Crystal  Case  Method  Remark  Length of the P-C bond before it breaks [Å]
otherwise H-covered In0.5Ga0.5P(001)-2×2  reaction CH3* → CH3(g) (desorption of a radical) at a surface P atom, one H on each dimer, a neighbouring P bears H, 1.28 nm² cell  r2SCAN+rVV10  one random arrangement of the alloy  1.84